r2SCAN meta-GGA run on MgZnPb₂As₄ in I-4, uniaxial strain ∥ [100]: +2.4% (remark: without LO-TO splitting) finished: highest zone-center phonon = 296 cm-1
PET-OMAD-S (machine-learned potential) run on Mg₃Y₂Sc in P4/mmm finished: bulk modulus = 43 GPa